gaseous Mo(OH)4, name: tetrahydroxomolybdenum / ωB97M-V//ωB97X-D3(BJ) / molybdenum 4d content of the orbital vacated by vertical electron removal 67 % / oxygen 2p content of the orbital vacated by vertical electron removal 24 % / proportion of the orbital vacated on vertical ionisation lying outside the occupied shells of the free atoms 5 % / rms radius of the orbital vacated by ionization without geometry relaxation 1.4 Å
intermediate in the aqueous cleavage of the Ge-O bond of Ge(OH)3-OSi(OH)3 (a cluster model of SiGe's oxide) by OH⁻, 3 further explicit waters, etchant at 1 mol/L, associative path; at this point: adduct / ωB97M-V/SMD//B3LYP-D4 / Ge-O WBO (bond to leaving group) 0.52 / intrinsic atomic orbital (IAO) charge on the Ge center 1.72 e / net atomic charge of the leaving O from IAO population analysis -1.00 e
isolated system of one neutral palladium atom and one neutral bismuth atom, energies in the center-of-mass system, collision at zero impact parameter, lowest state found / scalar-relativistic PBE0 (remark: not checked against measurements) / classical turning point at 300 eV 1.018 Å / classical turning point at 1000 eV 0.763 Å / classical turning point at 3000 eV 0.560 Å
an extra H atom in amorphous Ti35Si22N43, in one cell, at the highest saddle of the easiest endless path, with nearby atoms Si 1.89, Ti 2.20, Ti 2.37, Ti 2.49, Ti 2.78 Å away, without zero-point energy / r²SCAN (remark: not checked against measurements; for H in metallic glasses such barriers are mostly above the measured ones; a learned potential made the glass) / permeation activation energy (per atom, referenced to gas-phase H₂) 0.87 eV / activation energy of the diffusion coefficient 1.12 eV
pristine RuAl(110), surface Ru atom (bonded to 6 Al and 4 Ru, and to O of the adsorbate; level with the adsorbate-free surface's top heavy atom) beside intact adsorbed HCOOH, surface coverage 1.00 nm⁻² / r2SCAN on r2SCAN+rVV10 geometries (remark: at best metastable, as a reacted form is lower) / Q_Bader of Ru (ground state) -1.53 e / Bader charge of Ru with the core hole (hole charge included) -1.40 e
gas-phase dissociation SiMe2Br → SiMe2 + Br / B2GP-PLYP-D3(BJ)//ωB97X-D3(BJ) (remark: not checked against measurements) / bond dissociation energy (BDE) at 0 K 3.15 eV
Si(OH)(OSiH₃)₃···CH₃OH product complex formed from H₂O and Si(OCH₃)(OSiH₃)₃ in the gas phase, singlet; second reactant: a molecular model of a methoxy group; surface modeled: silica / ωB97X-D3(BJ) / C–O distance (bond formed in the reaction) 1.43 Å / C-O Mayer bond order (bond formed by the reaction) 0.93
pristine (0001) facet of α-phase Al₂O₃, C atom (bonded to 3 H and C) of intact adsorbed Pt(MeCp)Me3, surface coverage 0.73 nm⁻² / r2SCAN on r2SCAN+rVV10 geometries / Q_Bader of C (ground state) 0.01 e / Bader charge of C with the core hole (hole charge included) -1.14 e / ΔN_Bader of the adsorbate (core-hole state minus ground state, overestimates charge transfer) 0.07
the reaction ZrCl3* → ZrCl2* + Cl* on Si-terminated ZrSi2(021) (axes c < a < b) / RPBE//rev-vdW-DF2 / energy barrier for the surface reaction from the adsorbed initial state 0.94 eV
D011 Al₃Ni / RPBE (remark: not checked against measurements) / total Fermi surface area, summed over both spins 20.2 Å⁻² / average Fermi velocity 7.29 ×10⁵ m/s / density of states at the Fermi level 0.300 states/(eV atom)
reaction Ni(acac)2* → Ni(acac)* + acac* on Al/Ni-terminated NiAl(110) precovered with 12.2 Al per nm², 1.64 nm² cell, acac: acetylacetonate / RPBE//rev-vdW-DF2 (remark: the barrier may be far too high, as the path may not begin at the reactant's lowest pose; the saddle has no imaginary mode on a rigid slab; the saddle is mainly another motion than the bond's breaking; the top lies below the separated reactants or products) / apparent activation energy relative to the gas-phase reactant -0.27 eV
amorphous Si₃N₄ with areal densities of 4.3 × 10¹⁴ NH₂/cm² and 4.3 × 10¹⁴ NH/cm², surface N atom (bonded to 2 H and Si, and to Mg of the adsorbate; 0.8 Å below the adsorbate-free surface's top heavy atom; one of 2 alike) beside intact adsorbed MgCp2, surface coverage 0.86 nm⁻² / HSE06 ΔSCF on r2SCAN+rVV10 geometries (remark: its lab check passed, but had no case like this; one small patch, and a learned potential made the glass; the surface is metastable, as it has a lower form; partly dissociated, with a bond stretched by over 18%) / binding energy E_b of the nitrogen 1s level with respect to the vacuum level of the surface without adsorbates (calibrated to one measured line) 402.60 eV / E_B(N 1s) − E_B(substrate N 1s) 1.53 eV
a free-standing (100) film of 6 cation layers cut from polar orthorhombic (Pca21) ZrO2, polar axis c, in-plane lattice relaxed, with areas as cut, bare / r2SCAN+rVV10 (remark: not checked against measurements; the film left that phase as it relaxed, and what it became depends on the search) / surface excess energy per unit area relative to the parent crystal, averaged over both sides 1.365 J/m2 / ΔE vs. bulk monoclinic (P21/c) 400.2 meV per cation / absolute vacuum-level difference between the two surfaces 0.00 eV
an O vacancy in amorphous Ga-Zn oxide (Ga:Zn = 1:1) / HISS (remark: a learned potential made the glass; not checked against measurements) / σ over sites of the lowest single-hop barrier for vacancy migration, charge +2 0.43 eV
I⁻ + ZrI₃⁺ ion-pair channel of gas-phase ZrI₄ under electron impact / CCSD(T)//ωB97X-D3(BJ) (remark: not checked against measurements) / E_th (thermochemical, 0 K) 7.80 eV
gas-phase dissociation Ir(Me-amd) → Ir + Me-amd, Me-amd: N,N'-dimethylacetamidinato / r2SCAN-D4//ωB97X-D3(BJ) (remark: not checked against measurements; includes a large, rough spin-orbit shift) / bond dissociation energy (BDE) at 0 K 3.02 eV
the reaction CH3N(CH3)CH2C(CH3)(O)O* → CH3N(CH3)CHC(CH3)(O)O* + H* on Cu(111) / harmonic transition-state theory on RPBE//rev-vdW-DF2 / log10 of the forward rate constant in s⁻¹ at 200 °C 8.3 / log10 of the forward rate constant in s⁻¹ at 300 °C 9.4 / log10 of the forward rate constant in s⁻¹ at 400 °C 10.1 / lg(k_rev/s⁻¹) at 300 °C, site-normalised, unit coverages 11.9
Al(C₂H₅)Cl on Al-terminated θ-CuAl₂(001) / RPBE//rev-vdW-DF2 (remark: the same calculation in rev-vdW-DF2 missed its lab check) / formation energy taking Al(s), CH₄(g), HCl(g) and H₂(g) as the reference states 0.01 eV
4H-silicon carbide, (Nᵢ–Nᵢ) defect complex, 4H polytype, charge -1, spin 1/2, about C1 symmetry, nucleus: Si with 4 C at 1.90 to 1.99 Å and 1 N at 1.97 Å, 1.97 Å from the atom with the most spin / DD-PBE0 on HSE06 geometries (remark: this charge is never the stable one; the isotropic part lacks core polarization) / ²⁹Si a_iso 18.1 MHz / ²⁹Si dipolar hyperfine coupling T (A∥ = a_iso + 2T) -2.19 MHz
isolated system of one neutral gallium atom and one neutral zirconium atom, different orbitals for different spins, lowest state found / scalar-relativistic r2SCAN / N↑ − N↓ at 1.3 Å separation 1 / N↑ − N↓ at 1.4 Å separation 1 / N↑ − N↓ at 1.5 Å separation 1 / N↑ − N↓ at 1.6 Å separation 1 / N↑ − N↓ at 1.8 Å separation 1 / N↑ − N↓ at 2 Å separation 5
amorphous mixed oxide of indium, gallium and zinc in the atomic proportions 1:3:6, O atom (bonded to 2 Ga and 2 Zn; to 2 Ga and 1 Zn without the defect; 3.69 Å from the defect) at interstitial H (charge -1; as a hydroxyl; nearest metals Zn at 2.4 Å, Zn at 2.5 Å, Zn at 2.6 Å, Ga at 2.6 Å and Zn at 3.0 Å) / r²SCAN (remark: not checked against measurements; a learned potential made the glass; metals trap two of the electrons, and in HSE06 such forms are almost never as stable as charge +1; includes a lasting rearrangement of the glass; without the cell's charged background, about 0.2 eV higher per unit of positive charge; with the core hole its sign may differ) / initial-state O 1s binding energy relative to the average for oxygen in the defect-free film 0.16 eV / ΔE_B(O 1s, initial state) with respect to the same site in the defect-free cell -0.20 eV
hcp rhenium (space group P6₃/mmc) / PBEsol (remark: the lattice has imaginary phonons at 295 K in one or more functionals) / lattice constant a 2.751 Å / unit-cell edge length c 4.4421 Å [experiment: a = 2.761, c = 4.458 Å (hcp, X-ray diffraction)]
the reaction Rh(CH2CHCH2)* → Rh* + CH2CHCH2* on Al/Rh-terminated RhAl(110) / r2SCAN+rVV10//rev-vdW-DF2 (remark: the same calculation in rev-vdW-DF2 missed its lab check; DFT didn't follow the whole path) / energy barrier for the surface reaction from the adsorbed initial state 1.06 eV
first transition state in the aqueous cleavage of the Si-N bond of SiF3-NHSiH3 (a cluster model of silicon nitride) by water, 3 further explicit waters, in pure water, associative path; at this point: Si-O forms / B3LYP-D4/C-PCM / Si-N bond distance (bond to the leaving group) 1.673 Å / imaginary frequency magnitude 44 cm^-1 / length of the forming Si–O bond 2.577 Å / attack angle relative to the bond to the leaving group 80 °
CHC* → CH* + C* on O-precovered Ru(0001) (3.9 O/nm²), in-plane cell area 1.02 nm² / harmonic transition-state theory on RPBE//rev-vdW-DF2 / log10 of the forward rate constant in s⁻¹ at 200 °C 0.0 / log10 of the forward rate constant in s⁻¹ at 300 °C 2.3 / log10 of the forward rate constant in s⁻¹ at 400 °C 3.8 / lg(k_rev/s⁻¹) at 300 °C, site-normalised, unit coverages 5.0
W5Si3 (space group I4/mcm), randomly placed W atoms on Si sites, 6.2 per 100 lattice sites, or 17% of the Si sites / PBEsol / closest Si···Si contact 2.43 Å / minimum interatomic distance r_min for Si-W pairs 2.40 Å / closest W···W contact 2.42 Å
anatase titanium dioxide, Cᵢ defect, at the lowest point of the migration energy curve / HSE06 (remark: not checked against measurements) / relaxation volume for q = +4, E_F at the VBM 15.2 Å^3 / trace of the relaxation volume tensor for q = +4, E_F at the CBM 14.3 Å^3
otherwise H-passivated (110) surface of Si, band of the symmetric C-H stretch of CH3 bonded to Si (one mode per cell) at the reacting site before the step SiH2CH3* → SiH* + CH4(g) (at two bonded surface atoms (Si-SiH2CH3 and Si-H)), in-plane cell area of 1.3 nm² / rev-vdW-DF2 / average length of the stretching bonds 1.102 Å
the aqueous cleavage of the Ta-N bond of TaO(OH)2-NHTaO(OH)2 (a cluster model of the oxidised surface of a nitride of Ta) by HF with H3O⁺, 3 further explicit waters, etchant at 1 mol/L, its parts already together, a path on which the metal first binds the new group / r2SCAN-D4/SMD//B3LYP-D4 (remark: this method missed its lab check; the change with temperature is unreliable; the metal has fewer neighbors than in many solids, so may react far more easily than its film; the metal may hold too few waters; ωB97M-V's barriers on metals are below measured ones; forms with a further bridge, which can be much lower, were left out) / log10 of the per-bond transition state theory rate in s⁻¹ at 80 °C with 1 M preformed etchant complex 5.2
F-terminated amorphous HfO₂ (6.7 F nm⁻²), full inhibitor layer of aniline (bound by aniline → aniline*), inhibitor coverage 3.3 nm⁻² (molecules), 1.19 nm² cell / r2SCAN+rVV10 (remark: one patch of a glass that a learned potential made; the slab has a lower form) / highest occupied Kohn-Sham eigenvalue of the slab, measured from the vacuum level -5.29 eV / lowest unoccupied level of the slab relative to vacuum -1.52 eV
wurtzite ZnO (space group P63mc), Te on O's site, charge 0, atom: Zn with 3 O at 1.96 Å and 1 Te at 2.47 Å, 2.5 Å from the defect / HSE06 ΔSCF on r2SCAN geometries (remark: such values missed their lab check, which had only other elements) / Zn 2p BE shift vs. pristine crystal 0.20 eV
wurtzite GaN with B on 8.33% of the cation sites, (0001) film at 0% biaxial strain, one quasi-random Ga44B4N48 cell / r²SCAN (remark: not checked against measurements) / longitudinal acoustic velocity along c (open circuit) 8.27 km/s